DFT results

crystal & symmetry & method & remark & mixing energy relative to KCl and KBr in the Fm$\bar{3}$m structure [meV/atom] \\
\hline
K2BrCl & P4/mmm & PBE & doubtful: it includes the strain energy of another functional's geometry & 8.744 \\